Calculated properties

crystal  space group  case  method  remark  result
Ge1 Zr2  -  (100) surface slab, ≈10 Å thick, Zr → Hf substitution at the outermost Zr sites  DFT (r2SCAN)  -  electronic density of states near the Fermi level (within about 0.2 eV) 1.007 states/eV per atom
Nb5 Si3  No. 69  Bi incorporated on the Si sublattice (site 3 of 3), substitution level 1/12  hybrid DFT (HSE06)  -  electronic density of states near the Fermi level (within about 0.4 eV) 0.357 states/eV per atom
La2 Ni1 O4  No. 64  Pb incorporated on the La sublattice, doped with 25% lead  HISS  -  net spin magnetic moment per cell 3 Bohr magnetons; maximum site-projected spin moment 1.564 Bohr magnetons
CsO3Br  R3m  (11-20) surface, 6.4 Å film  HISS+SOC  -  calculated energy band gap 7.0 eV
Sc3Zn2Ga  P4/mmm  (110) surface, 4.7 Å film  hybrid DFT (HSE06)  doubtful: it includes the strain energy of another functional's geometry  γ_surf 1.4 J m⁻²
C2 K1 Rb1(010) surface  No. 62  d_slab = 14.3 Å  HISS  -  E_vac − E_VBM 4.8 eV
Cu4 Ga2 Mn1 Ti1  No. 123  -  DFT-LDA  -  electronic density of states near the Fermi level (within about 0.4 eV) 0.392 states/eV per atom; spin polarization P close to the Fermi level 4.93 %; maximum site-projected spin moment 3.392 Bohr magnetons
O8 Si3 Zn2  No. 12  neutral Si self-interstitial, calculated in a cell of 39 atoms  DFT (r2SCAN)  -  calculated largest gap near EF 2.110 eV; calculated energy of the lowest unoccupied state relative to the highest occupied state 2.110 eV